DFT results

At the SCAN+rVV10 level, tetragonal HfTa$_{2}$Si$_{2}$ in P4/mbm, tetragonal shows a density of electronic states g(E) within roughly 0.4 eV on either side of the Fermi level of 0.263 states/eV per atom.

At the r2SCAN+D3(BJ)+SOC level, Au substituting for Hg in Na3HgF6 in R3 (1 in 4) (remark: doubtful: the average over energy may be far from the value at the Fermi level itself, and can even change the other way) shows a density of electronic states g(E) within roughly 0.4 eV on either side of the Fermi level of 0.489 states/eV per atom.

At the r2SCAN+SOC level, Bi at the Si position in B20 nickel monosilicide (1 in 16) shows a density of electronic states g(E) within roughly 0.4 eV on either side of the Fermi level of 0.322 states/eV per atom.

According to r²SCAN, a neutral Pt monovacancy (site 3 of 4) in monoclinic Pt$_{4}$SSe$_{6}$Te in Cm, monoclinic (24-atom cell) has a density of electronic states g(E) within roughly 0.4 eV on either side of the Fermi level of 0.452 states/eV per atom.

According to r2SCAN+SOC, neutral antisite Ge on the Pd sublattice in cubic PdGeTe in P2$_{1}$3, cubic (24-atom cell) has a density of electronic states g(E) within roughly 0.4 eV on either side of the Fermi level of 0.323 states/eV per atom.

According to r2SCAN+rVV10, RhCoCu2Al6 in P3m1 has a density of electronic states g(E) within roughly 0.4 eV on either side of the Fermi level of 0.331 states/eV per atom.

At the r²SCAN level, tetragonal Hf$_{5}$MnSb$_{2}$ in I4/mcm, tetragonal shows a density of electronic states g(E) within roughly 0.4 eV on either side of the Fermi level of 0.738 states/eV per atom, an electron spin polarization in an energy window around E$_{F}$ of 16.58 % and a highest spin moment of any atom of 2.190 Bohr magnetons.

At the GGA-PBEsol level, Zn substituting for Pt in YPtPdIn in F-43m (1 in 8) shows a density of electronic states g(E) within roughly 0.4 eV on either side of the Fermi level of 0.474 states/eV per atom.